Simulation summary

According to DFT-r2SCAN, a (110)-oriented Ru₄WTa₅ surface (P4/mmm, no. 123) (film 9.0 angstroms in thickness) has a work function of 4.64 eV.

Experimentally, bulk BaTiO3 (tetragonal, P4mm) has a band gap of 3.2 eV. At the DFT-HSE06 level, a (001)-oriented BTO surface (C2/c, no. 15) (film 11.9 angstroms in thickness) shows a calculated VBM–CBM gap of 5.35 eV.

At the DFT-r2SCAN level, P substituting for As (site 6 of 6) in In6AlAs6Sb (R3m) (16.7% P) shows a lattice constant a of 4.297 Å, a unit cell dimension c of 74.04 Å, an avg. dopant–NN distance (4 neighbors) of 2.594 Å and a volume change per atom of -1.437 %.

According to HLE17, a (010)-oriented Al₂InSb₃ surface (Cc, no. 9) (film 13.3 angstroms in thickness) has a CBM depth below vacuum of 4.42 eV.